Simulation summary

Within LAK on r2SCAN geometries, an In atom (with a share of the trapped electrons; neighbours O at 2.06, 2.18 and 2.20 Å; nearest metal In at 2.79 Å; 2.01 Å from the defect) at an O vacancy (charge 0; the missing O was bonded to 4 In; nearest metals In at 2.0 Å, In at 2.1 Å, In at 2.5 Å, In at 2.7 Å and Ga at 3.4 Å) in amorphous oxide with a metal composition of In:Ga:Zn = 4:1:1 (remark: such values missed their lab check, which had only other elements; a learned potential made the glass) is found to have a ¹¹⁵In quadrupolar coupling constant C_Q of -343 MHz and an asymmetry η<sub>Q</sub> of the quadrupole coupling tensor of 0.44.
Within transition-state theory with Eckart tunneling on ωB97M-V//ωB97X-D3(BJ), the bimolecular gas-phase exchange SiH<sub>2</sub>ICH<sub>2</sub>CH<sub>3</sub> + Zn(C<sub>2</sub>H<sub>5</sub>)<sub>2</sub> → SiH<sub>2</sub>(CH<sub>2</sub>CH<sub>3</sub>)<sub>2</sub> + Zn(C<sub>2</sub>H<sub>5</sub>)I (remark: not checked against measurements) is found to have a decadic logarithm of the reaction rate constant in cm³ per molecule per second at 100 °C in the high-pressure limit of -28.0, a decadic logarithm of the reaction rate constant in cm³ per molecule per second at 200 °C in the high-pressure limit of -25.5, a decadic logarithm of the reaction rate constant in cm³ per molecule per second at 300 °C in the high-pressure limit of -23.9 and a decadic logarithm of the reaction rate constant in cm³ per molecule per second at 400 °C in the high-pressure limit of -22.7.
Within harmonic transition-state theory on rev-vdW-DF2, the reaction Al(CH3CH(CH2)CH3)3I* + Cu* → Al(CH3CH(CH2)CH3)2I* + Cu(CH3CH(CH2)CH3)* on Al/Cu-terminated θ-CuAl2(101) (remark: this method missed its lab check on barriers) is found to have a lg(k<sub>f</sub>/s⁻¹) at 200 °C, site-normalised, unit coverages of 4.8, a lg(k<sub>f</sub>/s⁻¹) at 300 °C, site-normalised, unit coverages of 6.2 and a lg(k<sub>f</sub>/s⁻¹) at 400 °C, site-normalised, unit coverages of 7.1.
Within DD-r2SCAN, F at an interstitial site next to Li substituting for Zn (F<sub>i</sub>–Li<sub>Zn</sub>) in indium gallium zinc oxide in P2/m (ordered-cation model, N↑ − N↓ equivalent to 4 μB at q = +2 and 3 μB at q = +1) (remark: the same atoms are lower as another defect; from an extrapolated curve; such barriers missed their lab check, and real ones can be far lower) is found to have an E<sub>b</sub>,n (classical, CC diagram, q = +2 before capture) of 0.62 eV, a nonradiative electron capture barrier in the Marcus approximation, charge state +2 before capture of 0.91 eV, a classical hole trapping barrier from configuration-coordinate potential energy curves, defect charge +1 before capture of 0.05 eV and a Marcus barrier for hole capture in charge state +1 of 0.07 eV.
An O vacancy with added F (charge +1; 1.9 Å into the amorphous InGaZnO4 from the interface; nearest its centre are F at 0.0 Å, Zn at 2.2 Å and In at 2.3 Å) in a stack of amorphous InGaZnO<sub>4</sub> with an amorphous SiO<sub>2</sub> overlayer (model #2) was studied in PBEsol on HSE06 geometries (remark: atoms' shifts narrowly missed their lab check; one small model of the interface), where its initial-state contribution to the defect-induced Zn 2p binding-energy shift of an atom 2.2 Å from the defect's center equals 0.21 eV, its initial-state contribution to the defect-induced In 3d binding-energy shift of an atom 2.3 Å from the defect's center equals 0.39 eV, its initial-state contribution to the defect-induced In 3d binding-energy shift of an atom 2.4 Å from the defect's center equals 0.24 eV, its initial-state contribution to the defect-induced Ga 2p binding-energy shift of an atom 2.7 Å from the defect's center equals 0.34 eV, its initial-state contribution to the defect-induced Zn 2p binding-energy shift of an atom 2.7 Å from the defect's center equals 0.16 eV and its defect-induced O 1s core-level binding energy shift (initial-state approximation, single atom at 2.7 Å from the defect centre, lower-valued of 2 groups there) equals 0.19 eV.
A native C interstitial next to a native C interstitial (C<sub>i</sub>–C<sub>i</sub>) in 4H-carborundum (overall spin moment 1 μB when the defect charge is +1, 0 μB when it is 0) was studied in DD-r2SCAN (remark: such values missed their lab check), where its vertical optical emission energy, conduction band to defect, charge +1 before capture equals 2.08 eV, its vertical absorption energy for exciting an electron from the defect at charge 0 to the conduction band equals 3.05 eV, its E<sub>em</sub>^vert (h⁺ capture, initial q = 0) equals 0.45 eV and its Franck-Condon photoionization energy for hole release from charge +1 equals 1.42 eV.
Within LDA + Landauer transport, the (10-16) symmetric tilt grain boundary about the [1-210] axis in hcp Ti (remark: the same calculation in r2SCAN missed its lab check; its magnetic state is unsure) is found to have a spin-up channel area-specific resistance of 4.31 fΩ m² and a RA_↓ of 4.31 fΩ m².
Within r2SCAN, an O atom (bonded to 1 Ga and 3 Zn; 3.90 Å from the defect) at interstitial H (charge +1; as a hydroxyl; nearest metals Zn at 2.3 Å, Zn at 2.4 Å, Ga at 2.6 Å, Zn at 2.7 Å and Zn at 3.1 Å) in a-GaZnO (Ga:Zn = 1:2) (remark: not checked against measurements; a learned potential made the glass; includes a lasting rearrangement of the glass; without the cell's charged background, about 0.2 eV higher per unit of positive charge; with the core hole its sign may differ) is found to have an initial-state ΔBE(O 1s) vs. the O mean in the defect-free film of 0.25 eV and an initial-state contribution to the O 1s binding energy shift, referenced to the same atom with no defect present of -0.03 eV.
the gas-phase dissociative ionization e⁻ + InMe2(dmp) → InMe2⁺ + dmp + 2 e⁻ (dmp: 3-dimethylaminopropyl) was studied in CCSD(T)//ωB97X-D3(BJ) (remark: not checked against measurements), where its thermodynamic energy threshold E<sub>thr</sub> at 0 K equals 9.22 eV.
Within a mean-field microkinetic model on RPBE//rev-vdW-DF2 (worse than guessing on published processes), Ru thermal ALD on Ru(0001) with Ru(chd)(CO)<sub>3</sub> as the precursor and CH<sub>3</sub>OH as the co-reactant (doses: 10 Pa for 2 s then 100 Pa for 10 s, with 5 s purges, chd: 1,3-cyclohexadiene) (remark: this model missed its lab check; the model has no sink for the precursor's carbon, so any that stays limits growth; unlimited, CVD-like growth from an endless supply of gas, with solid C favoured) is found to have a net Ru loading per cycle at T = 200 °C of 150 atoms/nm² and a net Ru loading per cycle at T = 300 °C of 2800 atoms/nm².
fluorine substituting for oxygen in amorphous indium gallium oxide with In:Ga = 1:1 (charge state +1, fluoride ion, bond lengths F–Ga 1.92 Å and F–In 2.19 Å) was studied in r2SCAN (remark: a learned potential made the glass), where its harmonic wavenumber of the highest localised defect vibration (host immobilised) equals 443 cm-1 and its net Bader charge of that fluorine atom equals -0.80 e.
Within TASK on r2SCAN+rVV10 geometries, 2H-phase MoTe<sub>2</sub> (P63/mmc) with 4.17% Nb-for-Mo substitution (dopant concentration 5.4×10²⁰ cm⁻³) (bulk layered host at its undoped r2SCAN+rVV10 lattice constants, regularly spaced neutral dopants, without spin-orbit effects) (remark: not checked against measurements) is found to have a free-hole density normalized to the dopant density (p/N<sub>dop</sub>) of 1.